First-principles data

Formula	Case	Theory	Remark	Result
CO adsorbed on fluorinated anatase TiO2(101), with 5.2 terminal F and 5.2 bridging F per nm²	coverage 0.86 per nm², intact	r2SCAN+rVV10	not checked against measurements	adsorption energy E_ads (negative = exothermic) -0.15 eV
Si/IrAl(110) (Al–Ir-terminated surface)	Si at 2.0 at./nm², strongest binding site	rev-vdW-DF2	-	frequency ν of the softest of the three localized Si modes with the host held fixed 132 cm⁻¹; Si vibrational frequency (second highest of three modes, frozen lattice) 228 cm⁻¹; wavenumber ν̃ of the highest of three localised silicon vibrations in a static lattice 323 cm⁻¹
bixbyite In2O3	N_O-N_O associate, charge +3, spin 1/2, about C1 symmetry, nucleus: In with 5 O at 2.09 to 2.20 Å and 1 N at 2.45 Å, 3.25 Å from the atom with the most spin	r2SCAN on HSE06 geometries	-	NQCC of ¹¹⁵In 161 MHz; integrated spin magnetization in the atom's Voronoi volume 0.026 electrons
clean NiAl(110)	O atom (bonded to 2 Al and Ni of the surface) of adsorbed atomic O, 1.08 nm⁻² coverage	PBEsol ΔSCF on r2SCAN+rVV10 geometries	not checked against measurements	ΔE_B(O 1s) relative to O bound to 2 H in H2O(g), with the adsorbate-free work function φ added to the Fermi-referenced E_B -5.16 eV
a free-standing (001) film of 6 cation layers cut from polar orthorhombic (Pca21) HfO2	polar axis c, in-plane lattice relaxed, with areas as cut, with 1 × (OH⁻ added on the positive face and H⁺ added on the negative face) per 26 Å² cell	r2SCAN on r2SCAN+rVV10 geometries	not checked against measurements; sensitive to the arrangement of H	vacuum level on the side the polarization points toward minus that on the opposite side 0.11 eV
bcc Mo(110) / bcc W(110) junction	listed bottom to top, strain ≤ 0.3%, close-packed rows parallel	r²SCAN	this method missed its lab check; an idealized interface	work of adhesion between lower molybdenum and upper tungsten 6.59 J/m2
bare Pt(111) surface	etch step SF6(g) → 3 F (each on 1 Pt) + SF3 (near the surface, with no covalent bond to it), where the SF3 is held as a cation (SF6 breaking its S-F bond), 1.07 nm² slab cell	rev-vdW-DF2//r2SCAN+rVV10	not checked against measurements; its electronic state is in doubt	initial-state adsorption energy E_ads (negative values indicate binding) -0.19 eV; E(product) − E(separated reactants) -0.42 eV
La_Hf–V_O pair at the 180° (010) DW in polar o-phase HfO2 (Pca2_1)	with tetragonal displacements inverted across the wall and no slip of the polar layers, giving local Pbca order, defect associate of charge +1 occupying (0, 0, 0) and (0.25, -0.25, 0.25) in reduced coordinates of the nonpolar parent, 3-fold oxygen site, 53 Å² of wall per associate, wall motion taking oxygen across the cation plane	r2SCAN on r2SCAN+rVV10 geometries	not checked against measurements	pristine-wall migration barrier for the same area of wall 0.856 eV
gas-phase dissociative ionization e⁻ + BMe2(PH3) → BMe2⁺ + PH3 + 2 e⁻	-	CCSD(T)//ωB97X-D3(BJ)	not checked against measurements	thermodynamic threshold energy at 0 K 6.95 eV
the gas-phase dissociative electron attachment e⁻ + Mo(CO)3(CNMe) → Mo(CO)3⁻ + CNMe	CNMe: methyl isocyanide	ωB97M-V//ωB97X-D3(BJ)	not checked against measurements	thermodynamic threshold energy at 0 K 0.58 eV
layer-ordered aluminum-substituted HfO2 in the polar oIII phase (Pca2_1, 12.5 cat.% dopant filling consecutive cation planes in turn normal to a, compensated by V_O on 3.12% of the O sublattice)	fully relaxed (zero stress), Hf28Al4O62 supercell, single ferroelectric domain, Voigt axes 1 ∥ long lattice vector and 3 ∥ P counted from fluorite	DFT-LDA	not checked against measurements	piezoelectric coefficient e33 -3.04 C/m2; piezoelectric coefficient e31 -2.41 C/m2; piezoelectric coefficient e32 -2.13 C/m2; piezoelectric coefficient e15 -0.53 C/m2; piezoelectric coefficient e24 0.64 C/m2
Si(110), with one H on each top Si atom	etch step (*Si)(*SiH)2SiF + H2O(g) → (*SiH)2SiF(OH) + *SiH (H2O breaking the Si-Si back bond), 1.25 nm² cell	transition-state theory on HSE06-D3(BJ)//r2SCAN+rVV10	r2SCAN+rVV10 missed its lab check on barriers; a higher saddle may lie on the way	log10 of the reaction rate per free site in s⁻¹ from the gas phase at 1 Torr and 25 °C -15.9; log10 of the reaction rate per free site in s⁻¹ from the gas phase at 1 Torr and 250 °C -8.0; log10 of the reaction rate per free site in s⁻¹ from the gas phase at 1 Torr and 600 °C -3.7; log10 of the rate constant in s⁻¹ for reaction from the adsorbed state at 25 °C -10.1; log10 of the rate constant in s⁻¹ for reaction from the adsorbed state at 250 °C -1.2
the aqueous equilibrium [WO3(OH)]⁻ + C2H2O4 ⇌ [WO2(C2O4)(OH)(H2O)]⁻	ligand, in any protonation state: oxalate	PBE0-D3(BJ)/SMD//B3LYP-D4 with no outer waters	not checked against measurements, and ωB97M-V/SMD's mean absolute error on binding constants is 8.1 log units	log K at 25 °C 9.1
Rh(111) surface reaction H* + AlF* → HF* + Al*	-	r2SCAN+rVV10//rev-vdW-DF2	the same calculation in rev-vdW-DF2 missed its lab check; only an estimate, as no saddle converged; the slab's lower magnetic state isn't used; the top lies below the separated reactants or products	activation barrier from reactants adsorbed at infinite separation 2.47 eV
an adatom of Si on free-standing monolayer 2H-WSe2	-	r2SCAN+rVV10+SOC	such values missed their lab check	(2+/1+) charge transition level above the VBM -0.29 eV; (2+/1+) charge transition level below the CBM 1.71 eV; ε(+2/+1) − E_vac -5.38 eV; (1+/0) charge transition level above the VBM 0.22 eV; donor ionization energy (1+/0) 1.19 eV; ε(+1/0) − E_vac -4.87 eV
gas-phase abstraction Ru(cymene)(chd) + H → Ru(cyclo[C(C(CH3)2)CHCHC(CH3)CHCH])(chd) + H2	chd: 1,3-cyclohexadiene, cymene: p-cymene	PBE0-D3(BJ)//ωB97X-D3(BJ)	the same calculation in ωB97M-V missed its lab check on activation energies	Δ‡H at 298 K (doublet PES, referenced to separated reactants) 3.0 kJ/mol